First-principles data

With BEEF-vdW, we obtain for the (110) surface of ZrGe [Pnma] (3.4 Å film) a vacuum work function of 3.90 eV. Calculations on the (11-20) Sc2PBi surface [R-3m, No. 166] (5.7 Å thick film) with r2SCAN+SOC yield a vacuum work function of 4.08 eV. Calculations on the (11-20) surface of Ta7Mo [R-3m] (4.6 Å film) with DFT-r2SCAN yield a vacuum work function of 4.63 eV. With OFR2, we obtain for the (110) CuIr8 surface [I4/mmm, No. 139] (11.4 Å thick film) a vacuum work function of 5.55 eV. With HSE03+SOC, we obtain for the (110) surface of Sc2HfIn [P4/mmm] (9.2 Å film) a vacuum work function of 3.70 eV. Calculations on the (010) GdSi surface [Pnma, No. 62] (5.8 Å thick film) with DFT-PBEsol yield a vacuum work function of 3.36 eV. Calculations on the (110) PdRuYLa surface [F-43m, No. 216] (7.4 Å thick film) with r2SCAN+SOC yield a vacuum work function of 3.30 eV. With DFT-r2SCAN, we obtain for the (010) Ag4Pd3 surface [Immm, No. 71] (5.9 Å thick film) a vacuum work function of 4.60 eV. Calculations on the (001) IrBaAs2 surface [Cmcm, No. 63] (4.5 Å thick film) with DFT-HSE06 (remark: doubtful) yield a vacuum work function of 2.86 eV. With DFT-r2SCAN, we obtain for the (101) Ru3Ti2Sc surface [P4/mmm, No. 123] (11.7 Å thick film) a vacuum work function of 3.64 eV. With DFT-HSE06, we obtain for a (10-11) film of Zn4Al (about 10 Å thick ({733} on the underlying cubic axes)) a vacuum work function of 4.10 eV. With r2SCAN+SOC, we obtain for the (001) Sn6Ru4Y surface [I-42m, No. 121] (9.8 Å thick film) a vacuum work function of 4.79 eV.